First-principles data

## CaBi2ZrO6 [R3, #146], neutral O vacancy (V(O)) (4-fold site), 30-site supercell
r²SCAN+rVV10 results
calculated largest energy gap near the Fermi level: 1.433 eV
calculated energy separation between the highest filled and lowest empty states: 1.433 eV

## InCu3Au4Sn4(100) [C2/m, #12], 6.6 Å slab
DFT (PBEsol) results
remark: doubtful
N(E) within ~0.2 eV of E_F: 0.404 states/eV per atom

## Sc2PdCu2(110) [I4/mmm, #139], 11.6 Å slab
PET-OMat-S (machine-learned potential) results
surface energy: 1.17 J/m^2

## Ba2Y2Bi2S(100) [I4/mmm, #139], 5.2 Å slab
DFT (r2SCAN) results
surface energy: 0.59 J/m^2

## Hf2AlB6, (10-10) thin film, ~9 Å thick ({11-20} of the parent hexagonal lattice), outermost Hf replaced by Nb
DFT (PBEsol) results
average nearest-neighbour interatomic distance: 1.958 angstrom
thickness excluding van der Waals radii: 7.635 angstrom
nearest-neighbour separation between a substitutional atom and the host film: 2.397 angstrom

## alpha-ThCl4(110), 9.1 Å slab
DFT (r2SCAN) results
conduction band minimum below the vacuum level: 4.26 eV

## Rh4InSe8 [F-43m, #216], I replacing Se (I(Se)) (3-fold site), 12.5% I-doped
hybrid DFT (HSE06) results
N(E) within ~0.4 eV of E_F: 0.040 states/eV per atom

## Sc4ZrCu5(101) [P4/mmm, #123], 12.6 Å slab
DFT (r2SCAN) results
average nearest-neighbour interatomic distance: 2.687 angstrom
geometric slab thickness excluding atomic radii: 11.85 angstrom
minimum atomic pair distance r_min: 2.577 angstrom

## SrIn8 [I4/mmm], (100) surface, 9.8 Å film
r²SCAN+D4 results
remark: doubtful: it includes the strain energy of another functional's geometry
surface energy: 0.40 J/m^2

## MgTiAu4, (010) thin film, ~9 Å thick ({001} of the parent tetragonal lattice)
WC results
work function: 4.68 eV

## Ag4TeO4S [P2_13, #198]
PBE0 results
calculated largest energy gap near the Fermi level: 2.607 eV
calculated energy separation between the highest filled and lowest empty states: 2.607 eV

## Ag2SnSe3 [Fdd2, #43], Cd replacing Ag (Cd(Ag)) (site 1 of 3), sublattice concentration 1/8
DFT (r2SCAN) results
remark: doubtful: it includes the strain energy of another functional's geometry
ΔE_sub: -0.39 eV

## TiAu2Zn2 [Cmcm]
DFT (r2SCAN) results
enthalpy of formation: -0.30 eV/atom

## ScGaAl2O6 [P-3m1], (10-10) surface, 5.4 Å film
hybrid DFT (HSE06) results
calculated min. direct gap: 3.869 eV

## Cu3PS2Se2 [Pmn2_1, #31], Bi replacing Se (Bi(Se)) (site 1 of 2), sublattice concentration 1/8
DFT (PBEsol) results
ΔE_sub: 1.63 eV

## TaNbMo2S8 [Pmm2, #25], Bi replacing Nb (Bi(Nb)), sublattice concentration 1/4
vdW-DF-cx results
N(E) within ~0.4 eV of E_F: 0.238 states/eV per atom

## ZrPtS3Te [P3m1, #156], neutral Zr vacancy (V(Zr)), 24-atom cell, μ_i = μ_i(pure element)
optB86b-vdW results
remark: doubtful: it includes the strain energy of another functional's geometry
energy of formation: 7.70 eV

## KLiS [P6_3/mmc, #194], Cl replacing S (Cl(S)), sublattice concentration 1/8
r²SCAN+D4 results
calculated largest energy gap near the Fermi level: 2.879 eV
calculated energy separation between the highest filled and lowest empty states: 0.000 eV

## Hf5TaC4N2 [P-3m1, #164], Zr replacing Hf (Zr(Hf)) (site 3 of 3), sublattice concentration 1/15
r²SCAN+D3(BJ)-ATM results
N(E) within ~0.4 eV of E_F: 0.178 states/eV per atom

## Ba6Pt2Au [P-31m, #162], neutral Pt vacancy (V(Pt)), 27-site supercell
SG4 results
N(E) within ~0.4 eV of E_F: 0.749 states/eV per atom

## TaWMoSe6 [Cm], neutral Se vacancy (site 4 of 6), 27-atom cell
optPBE-vdW results
N(E) within ~0.4 eV of E_F: 0.412 states/eV per atom

## CsBeBr3 [C2/m, #12], neutral Cs vacancy (V(Cs)), 40-atom cell, μ_i = μ_i(pure element)
DFT (PBEsol) results
energy of formation: 5.00 eV

## NbAs2 [C2/m], Zn substituting for As (8-fold site), 1 in 24
r²SCAN+rVV10 results
ΔE_sub: 2.27 eV

## SbP [P-1], sheet, 2 layers
rVV10 results
remark: doubtful
work function: 4.56 eV